Calculated properties

Calculations on orthorhombic Hf3NbO8 (space group Pmm2) with PBE yield a longest distance from Nb to its first shell of neighbours of 2.042 Å.
With PBEsol, we obtain for trigonal TaMnAl10 (space group P312) a volume of 15.1 Å³ per atom.
Calculations on orthorhombic In7GaP4As4 (space group Pmm2) (under biaxial strain of +1.6% in the (001) plane, other dimensions fixed) with PET-MAD-S 1.6 (machine-learned potential) yield an energy relative to the unstrained cell of 5.485 meV/atom and a mean in-plane stress, positive in tension of 2.021 GPa.
Calculations on CuZn2InSe4 (space group I-42m) (at 2 GPa) with PET-MAD-S 1.6+D3(BJ) (machine-learned potential) yield a lowest optical phonon at the zone centre (negative if imaginary) of 58.85 cm⁻¹.
With r2SCAN, we obtain for Mn4Co4CN (space group P4/mmm) (at 1.5 GPa) a net magnetic moment of 2.05 μB per atom.
With r2SCAN, we obtain for InAlP2 (space group R3m) (+2.4% uniaxial strain along [11-20], other dimensions held) a mean electron effective mass of 0.38 electron masses.
With PBE+D3(BJ), we obtain for trigonal hafnium ditelluride (HfTe2) (space group P-3m1) a volume of 28.6 Å³ per atom.
Calculations on cubic Mg4SnN4 (space group P-43m) with PBEsol yield a density of 3.837 g/cm³, a mean distance to the nearest neighbour of 2.085 Å, a lattice constant a of 4.901 Å and a mean distance from the Sn site to its 4 nearest neighbours of 2.189 Å.
With PBEsol, we obtain for a 2D sheet of zinc selenate (ZnSeO4) a mean distance to the nearest neighbour of 1.778 Å, a height between the outermost atoms of 4.223 Å, a lattice constant a of 4.648 Å, a lattice constant b of 4.848 Å and a mean distance from the Se site to its 4 nearest neighbours of 1.769 Å.
With PET-OMat-S+D3(BJ) (machine-learned potential), we obtain for Hf3ZrS8 (space group C2/m) (+3% biaxial strain in the (100) plane) an energy relative to the unstrained cell of 19.04 meV/atom and a mean in-plane stress, positive in tension of 4.530 GPa.
With PW91, we obtain for orthorhombic AsTaSe4 (space group Cmmm) (remark: doubtful: it includes the strain energy of another functional's geometry) a formation energy of -0.25 eV per atom.
Calculations on orthorhombic silver tetrathiophosphate (Ag3PS4) (space group Pmn21) ((001) in-plane biaxial strain of +2.4%) with PBEsol yield a hole mass (harmonic mean over directions) of 1.124 m_e, an energy relative to the unstrained cell of 5.253 meV/atom and a mean in-plane stress, positive in tension of 1.878 GPa.